Computed values

compound	space group	theory	remark	energy relative to the composition-weighted average of BaTeSe$_2$ and BaTeS$_2$ in their P4mm forms [meV/atom]
orthorhombic Ba$_2$Te$_2$Se$_3$S	Amm2	LDA	doubtful: it includes the strain energy of another functional's geometry	6.861
BaTeSeS	Pmm2	PET-MAD-S 1.6 (machine-learned potential)	-	10.93